Calculated properties

Ag5Al, (10-10)-oriented slab, about 9 Å thick ({11-20} on the underlying hexagonal axes) by PBEsol (remark: doubtful) → mean density of states in a window of roughly ±0.2 eV centred on E_F 0.379 states/eV per atom
orthorhombic TiIr2 (Cmmm) by r2SCAN-L → mean density of states in a window of roughly ±0.2 eV centred on E_F 0.604 states/eV per atom